With r2SCAN molecular dynamics, we obtain for the recoil ejection of SiCl from the surface of Si(111) with singly terminated top-layer atoms (5.2 per nm² carrying Cl instead of H, any others keeping H) (kick along the outward normal to the group SiCl as a whole, which has 3 Si-Si bonds to the surface and whose Si lies 2.07 Å below the highest atom, 1.15 nm² cell at 0 K, one trajectory after a recoil of 8.998 eV) a magnetic moment within the SiCl's atomic spheres (at 9.94 fs) of 0.00 μB, a magnetic moment within the SiCl's atomic spheres (at 20.82 fs) of 0.00 μB, a magnetic moment within the SiCl's atomic spheres (at 35.24 fs) of 0.00 μB, a magnetic moment within the SiCl's atomic spheres (at 50.64 fs) of 0.17 μB, a magnetic moment within the SiCl's atomic spheres (at 72.64 fs) of 0.10 μB and a magnetic moment within the SiCl's atomic spheres (at 99.04 fs) of 0.16 μB.